Calculated properties

DFT (r2SCAN) predicts that CaF2 (P42/mnm) has a ΔH_f of -4.16 eV per atom. As measured, CaF2 (fluorite, Fm-3m) has a formation enthalpy of -1228 kJ/mol (298.15 K). DFT (PBEsol) predicts that YTi₂ (R-3m, no. 166) has an elastic stiffness coefficient c13 of 42.72 GPa, an elastic stiffness coefficient c33 of 138.0 GPa, an elastic stiffness coefficient c44 of 35.09 GPa, a direction-averaged Drude plasma frequency of 3.587 eV, an intraband plasma frequency ω_p (E ∥ ab) of 3.851 eV and a directionally averaged resistivity–mean free path product of 11.27 10⁻¹⁶ Ω m². r2SCAN+SOC gives Hf₂PbC (P6₃/mmc, no. 194) ((0001) in-plane biaxial strain of +1.5%) a theoretical VBM–CBM gap of 0.00 eV. DFT (r2SCAN) gives Na₃AlAsP (C2/m, no. 12) an average high-frequency dielectric constant of 6.046 and a long-wavelength refractive index n_∞ averaged over polarisation directions of 2.459. AM05 gives LaPdGeC (P4/nmm, no. 129) an electronic DOS in a window of about ±0.2 eV centered on the Fermi energy of 0.397 states/eV per atom. PBEsol on HSE06 bands + spin-orbit coupling predicts that InGa3N4 (P-4m2) has a basal-plane μ_p at 300 K of 76.71 cm² V⁻¹ s⁻¹, an out-of-plane (c-axis) hole mobility at 300 K of 61.28 cm² V⁻¹ s⁻¹, a 300 K mobility of holes in the loading direction of 76.71 cm² V⁻¹ s⁻¹ and an average μ_h normal to the stress axis at 300 K of 69.00 cm² V⁻¹ s⁻¹. rVV10 predicts that K₂ThI₆ (P-31m, no. 162) has a volume of 47.0 Å3/atom. PET-OMAD-S (machine-learned potential) predicts that Ba₃AlO (Pm-3m, no. 221) (remark: without LO-TO splitting) has a highest-frequency Γ mode without LO–TO splitting of 153 cm^-1. DFT (PBEsol) predicts that Hf₃PbO₈ (Immm, no. 71) ((001) biaxial strain, ε_∥ = -3%, ε_⊥ = 0) has a total energy per atom referenced to zero strain of 42.45 meV per atom and an average in-plane stress (tensile positive) of -19.01 GPa. DFT (r2SCAN) gives TiP₄ (C2/m, no. 12) (cell parameters taken from VP₄) a nearest-neighbor distance averaged over all atoms of 2.208 angstrom and a ⟨d_NN⟩ (Ti site, 6-fold coordination) of 2.396 angstrom. DFT (r2SCAN) gives Na₂AcBiSe₄ (P2/m, no. 10) a lowest optical phonon frequency at Γ (imaginary shown as negative) of 24.34 cm^-1. PET-OMat-S+D3(BJ) (machine-learned potential) gives MgZnHfO4 (Imma) (remark: without LO-TO splitting) a highest-frequency Γ mode without LO–TO splitting of 673 cm^-1.